[DFT (PBEsol)] Cu2WP2Cl2, neutral Cl vacancy in a sheet, 28-atom cell, from the pure elements: formation energy = 3.0 eV
[r2SCAN+rVV10] NbWS2Se2 in Pmm2 (remark: doubtful): density of states within about 0.4 eV of the Fermi level = 0.414 states/eV per atom
[r2SCAN meta-GGA] scrutinyite-type tin dioxide, (100) slab, 7.1 Å thick: surface energy = 1.9 J/m2
[DFT (PBEsol)] ordered AgGaSe0.5S1.5 in C2: density = 5.073 g/cm³, mean distance to the nearest neighbour = 2.356 Å, lattice constant a = 12.03 Å, lattice constant b = 5.666 Å, lattice constant c = 5.765 Å, β of the conventional cell = 118.0 °